## SrScZn2Ga2 (P-3m1), on the lattice of SrYZn2Ga2
r2SCAN meta-GGA results
DOS within ~0.2 eV of EF: 0.385 states/eV per atom
ħω_p (directional average): 3.776 eV
Drude plasma frequency for light polarized in the basal plane: 4.066 eV
intraband plasma energy for polarisation parallel to the c axis: 3.117 eV
(ρλ)_avg over directions: 20.71 10⁻¹⁶ Ω m²
ρλ figure of merit for basal-plane transport: 17.91 10⁻¹⁶ Ω m²

## C3Si2 (I41/amd)
AM05 results
DOS within ~0.2 eV of EF: 0.130 states/eV per atom

## AgY₄Ga₃ intermetallic (P4/mmm)
HSE06 hybrid DFT results
DOS within ~0.2 eV of EF: 0.411 states/eV per atom

## YTiInGa intermetallic (F4̄3m)
r2SCAN+D3(BJ) results
remark: not the ground state
DOS within ~0.2 eV of EF: 0.627 states/eV per atom
mean Fermi velocity ⟨vF⟩: 4.362 10⁵ m/s
DOS spin polarization near EF: 32.33 %
maximum local spin moment: 1.480 μ_B

## MoVC (molybdenum vanadium carbide) (P2₁/m)
HSE06 hybrid DFT results
DOS within ~0.2 eV of EF: 0.403 states/eV per atom

## TaMoCo2 (Cmmm)
WC results
DOS within ~0.2 eV of EF: 0.956 states/eV per atom
mean Fermi velocity ⟨vF⟩: 3.965 10⁵ m/s

## TiPd₂Sb (titanium palladium antimonide) (P4/mmm)
DFT (PBEsol) results
DOS within ~0.2 eV of EF: 0.602 states/eV per atom
mean Fermi velocity ⟨vF⟩: 3.192 10⁵ m/s
Hill shear modulus: 54.26 GPa
Hill Young's modulus EH: 146.6 GPa
second-order elastic constant C11: 216.8 GPa
second-order elastic constant C12: 145.5 GPa

## ordered NbSe₀.₇₅S₀.₂₅ (P6̄m2)
v2-sregTM results
remark: doubtful: the average over energy may be far from the value at the Fermi level itself, and can even change the other way
DOS within ~0.2 eV of EF: 0.529 states/eV per atom

## MgPt₂Al intermetallic (I4/mmm), constrained to the MgPt₂In lattice
HSE06 hybrid DFT results
DOS within ~0.2 eV of EF: 0.187 states/eV per atom
mean Fermi velocity ⟨vF⟩: 12.84 10⁵ m/s

## Mg₄RhCu intermetallic (I422), strained +6.75% in shear between [110] and [001]
LDA (VWN) results
DOS within ~0.2 eV of EF: 0.274 states/eV per atom

## PtGe₂ (platinum germanide) (Pnnm), +2% (001) biaxial strain, out-of-plane dimension fixed
HSE06 hybrid DFT results
DOS within ~0.2 eV of EF: 0.281 states/eV per atom
strain energy per atom: 15.66 meV per atom
direction-averaged in-plane stress σip (positive for tension): 6.790 GPa

## IrB (iridium boride) (P6̄m2)
DFT (PBEsol) results
DOS within ~0.2 eV of EF: 0.403 states/eV per atom
mean Fermi velocity ⟨vF⟩: 4.432 10⁵ m/s

## BaCaHg₂Al₂ intermetallic (P3̄m1)
LDA (VWN) results
DOS within ~0.2 eV of EF: 0.430 states/eV per atom

## HfNi₆Al intermetallic (P6̄m2), constrained to the HfNi₆Sn lattice
DFT (PBEsol) results
remark: doubtful: the average over energy may be far from the value at the Fermi level itself, and can even change the other way
DOS within ~0.2 eV of EF: 0.991 states/eV per atom

## B19 AuTi
r2SCAN meta-GGA results
remark: doubtful: the average over energy may be far from the value at the Fermi level itself, and can even change the other way
DOS within ~0.2 eV of EF: 0.739 states/eV per atom

## Sr₃ZnMg₃Si₂ (strontium zinc magnesium silicide) (P6̄2m)
DFT-LDA results
DOS within ~0.2 eV of EF: 0.755 states/eV per atom